First-principles data

## cubic Cu3Si4O12 [Im-3]
hybrid DFT (HSE06) results
net magnetic moment μ: 0.05 Bohr magnetons per atom